Calculated properties

LiAl2NbO6 in R3 by TASK (remark: doubtful) → CBM effective mass 2.88 m₀